First-principles data

When ordered Ta0.8Nb0.2Rh in P4/mmm is calculated with r²SCAN, the CIELAB lightness is 81, the color coordinate a* is -4, the CIELAB b* is 1 and the CIE 1976 a,b chroma is 4.

We ran r²SCAN on Zr2Rh3Pt3 in Pmmm and found that its CIELAB lightness is 79, its color coordinate a* is -3, its CIELAB b* is -4 and its CIE 1976 a,b chroma is 5.

When CeCuSi in P63/mmc is calculated with r²SCAN, the CIELAB lightness is 74, the color coordinate a* is -1, the CIELAB b* is 10 and the CIE 1976 a,b chroma is 10.

When Ca3NiAl3Si2 in P-62m is calculated with r²SCAN, the CIELAB lightness is 79, the color coordinate a* is -1, the CIELAB b* is 8 and the CIE 1976 a,b chroma is 8.

We ran r²SCAN on Sc3ZrAu4 in R-3m and found that its CIELAB lightness is 66, its color coordinate a* is 14, its CIELAB b* is 9 and its CIE 1976 a,b chroma is 17.

When Sc4PdAl3 in P4/mmm is calculated with r²SCAN, the CIELAB lightness is 80, the color coordinate a* is 0.00, the CIELAB b* is 5 and the CIE 1976 a,b chroma is 5.

We ran r²SCAN on Zr6IrZn in R-3 and found that its CIELAB lightness is 83, its color coordinate a* is -1, its CIELAB b* is 5 and its CIE 1976 a,b chroma is 5.

We ran r²SCAN on LaPdAgSn2 in P4/nmm and found that its CIELAB lightness is 75, its color coordinate a* is 1, its CIELAB b* is 6 and its CIE 1976 a,b chroma is 6.

We ran r²SCAN on Ca2Ag3InGe4 in P-4m2 and found that its CIELAB lightness is 74, its color coordinate a* is 1, its CIELAB b* is -3 and its CIE 1976 a,b chroma is 3.

We ran r²SCAN on Sr2Pd6GaSn in C2/m and found that its CIELAB lightness is 77, its color coordinate a* is -1, its CIELAB b* is -4 and its CIE 1976 a,b chroma is 5.

When Mg2Au in P-62m is calculated with r²SCAN, the CIELAB lightness is 92, the color coordinate a* is -2, the CIELAB b* is 2 and the CIE 1976 a,b chroma is 3.

We ran r²SCAN on Pr2BiO2 in I4/mmm and found that its CIELAB lightness is 50, its color coordinate a* is 43, its CIELAB b* is 0.00 and its CIE 1976 a,b chroma is 43.

We ran r²SCAN on Lu2Ni3Si5 in Ibam and found that its CIELAB lightness is 75, its color coordinate a* is 1, its CIELAB b* is 0.00 and its CIE 1976 a,b chroma is 1.

When AgGaSn in P4/nmm is calculated with r²SCAN, the CIELAB lightness is 92, the color coordinate a* is -1, the CIELAB b* is 0.00 and the CIE 1976 a,b chroma is 1.

We ran r²SCAN on Au4SnSb in P1 and found that its CIELAB lightness is 86, its color coordinate a* is 0.00, its CIELAB b* is -1 and its CIE 1976 a,b chroma is 1.

We ran r²SCAN on Sc2Mn5B4 in Fmmm and found that its CIELAB lightness is 76, its color coordinate a* is 2, its CIELAB b* is 3 and its CIE 1976 a,b chroma is 4.